| crystal | space group | system | theory | remark | result |
|---|---|---|---|---|---|
| Sr<sub>2</sub>(O<sub>2</sub>)F<sub>2</sub> | C2/m, #12 | - | r²SCAN | - | clamped-ion permittivity ε<sub>∞</sub> computed with the r2SCAN functional 2.53 |
| K4P2O6·4H2O | Cc | - | r2SCAN+rVV10, harmonic | - | lowest Γ-point optical phonon frequency (r2SCAN, negative if imaginary) 46 1/cm; highest q = 0 phonon frequency from the analytic part of the r2SCAN dynamical matrix 3437 1/cm; lowest phonon frequency at cell-doubling wave vectors from r2SCAN (negative values denote imaginary modes) 30 1/cm; frequency of the leading phonon instability in r²SCAN (negative, 0 if no mode is unstable) 0 1/cm; max. phonon freq. (r2SCAN) 3442 1/cm; ⟨ω<sub>ph</sub>⟩ (r2SCAN) 808 1/cm |
| MnGa2 | P-1 | - | r²SCAN | - | magnetic moment per atom 0.00 μ_B/atom |
| MnFeSi2 | P21 | (10-1) surface | r²SCAN | - | electron work function 4.87 eV |
| Co<sub>3</sub>PdTe<sub>8</sub> | P2/m, #10 | - | r2SCAN+rVV10 | the magnetic order is undecided | largest local moment 1.33 μB; μ<sub>0M</sub> 0.16 T; Fermi-level spin polarization magnitude 7 %; E(lowest non-FM order) − E(FM) 5.2 meV per magnetic atom |
| Pb3Fe2F12 | P-1 | - | PBEsol+DMFT at 600 K | - | magnetic-ion contribution to the states at the poorer edge of that gap 12 % |
| Cu<sub>2</sub>MgSiSe<sub>2</sub>S<sub>2</sub> | C2, #5 | - | DD-r2SCANH with spin-orbit coupling | - | calculated band-gap energy 2.78 eV |
| MnNi<sub>2</sub> | P4/mmm, #123 | - | r²SCAN | - | largest local moment 3.57 μB; μ<sub>0M</sub> 0.99 T; Fermi-level spin polarization magnitude 25 %; E(lowest non-FM order) − E(FM) -60 meV per magnetic atom |